Simulation summary

compound	symmetry	case	method	result
MnFeO(BO₃)	Pnma	(210) facet, 3 O termination above O, from the bulk band edges	r2SCAN+U	E_vac − E_CBM 4.27 eV
CrO₂ (chromium dioxide)	Pnma	(100) facet, O termination above Cr	DFT-r2SCAN	O surface-atom displacement along the outward normal, referenced to the slab center 0.04 Å